DFT results

Formula; Symmetry; Theory; Remark; Energy of mixing from Li3CeAs2 and Li3CeBi2 in the P-3m1 structure [meV/atom]
Li6Ce2BiAs3; Cm, No. 8; DFT-r2SCAN; doubtful: it includes the strain energy of another functional's geometry; 23.71